Calculated properties

Ti$_5$C$_2$N$_3$ (C2/m) was studied in PET-OMAD-S (machine-learned potential), where its ΔH$_f$ equals -1.60 eV/atom.
Within DFT-HSE06, a sheet of GeBi2Te4 (R-3m) (1 layer) is found to have a calculated band gap of 1.39 eV. Experimentally, bulk GeBi2Te4 (R-3m) has a band gap of 0.2 eV (0 K).
Substitutional Sb on the W site in 2H-WSe$_2$ (1 of 8 replaced) was studied in PBE+D3(BJ) (remark: doubtful), where its M$_{tot}$ per cell equals 1 μB.
LaB5C (P4mm) was studied in DFT-PBE, where its V/N equals 9.8 Å^3/atom.
A sheet of PdSeO$_3$ (P2$_1$/m) (1L) was studied in rev-vdW-DF2, where its EA equals 4.33 eV.
Within DFT-PBEsol, NbSb$_3$O$_{10}$ (Cm) is found to have a V/N of 14.1 Å^3/atom.
Within DFT-PBEsol, FeNiB$_2$ (Pmc2$_1$) (remark: doubtful) is found to have a N(E) within ~0.2 eV of E$_F$ of 0.236 states/eV per atom.
Si4CGe3 (Cm) was studied in PET-MAD-S 1.6 (machine-learned potential), where its V/N equals 18.0 Å^3/atom.
Within PET-OMat-S (machine-learned potential), substitutional Ti on the Sn site (site 2 of 3) in ordered Sn$_{0.75}$Ge$_{0.25}$O$_2$ (P2) (1 of 6 replaced) is found to have a substitution energy E$_{sub}$ of -4.20 eV.
ordered In$_{0.5}$Ga$_{0.5}$ScO$_3$ (R3) was studied in DFT-PBEsol, where its density ρ equals 5.405 g/cm3, its mean nearest-neighbour distance equals 2.019 angstrom, its lattice parameter along the a axis equals 5.281 angstrom, its cell parameter along the c axis equals 14.14 angstrom, its mean Ga–neighbor distance (6 nearest neighbors) equals 2.026 angstrom and its mean Sc–neighbor distance (6 nearest neighbors) equals 2.117 angstrom.
WGeSi (Cmcm) was studied in DFT-PBE, where its ΔH$_f$ equals -0.10 eV/atom.
Within SevenNet-0 (machine-learned potential), ordered Ga$_{0.25}$Al$_{0.75}$As$_{0.5}$P$_{0.5}$ (Pm) is found to have an elastic-constant Debye temperature T$_D$ of 378.8 K.